DFT results

tetragonal ZnSrAsF in P4/nmm, (100)-oriented surface, 8.1 Å thick film by GLLB-SC → calculated band-gap energy 2.0 eV